Calculated properties

OH-terminated amorphous HfO₂ (6.7 OH nm⁻²), reaction Hf(NEtMe)4 → HfC12H32N4(H)* (in which the surface's O-H bond parts, with what it took from the surface in brackets; Hf(NEtMe)4 = tetrakis(ethylmethylamido)hafnium) at a full inhibitor layer of acetic acid (bound by AcOH + OH* → C2H3O2* + H2O; 6.7 per nm²), less one molecule per cell,, 1.19 nm² surface unit cell by HSE06-D3(BJ)//r²SCAN+rVV10 (remark: not checked against measurements; one patch of a glass that a learned potential made) -> transition-state energy (relative to the separated reactants) 0.10 eV, shift of the transition-state energy by the inhibitor (inhibited less uninhibited surface, each at its best site) 1.86 eV, reaction energy (from the separated reactants to the adsorbed products) -1.54 eV
α-cristobalite SiO2(101) with 4.9 single silanols per nm², reaction O-H* + Cu(dmap)2 → O-Cu(dmap)* + Hdmap (first ligand exchange; dmap = 1-dimethylamino-2-propoxo), 1.63 nm² cell by r²SCAN+rVV10 -> zero-point correction to the activation barrier (from the adsorbed state) -0.07 eV, zero-point correction to the transition-state energy (relative to the separated reactants) -0.09 eV, zero-point correction to the adsorption energy before reaction -0.02 eV, zero-point correction to the reaction energy (from the separated reactants to the separated products) 0.03 eV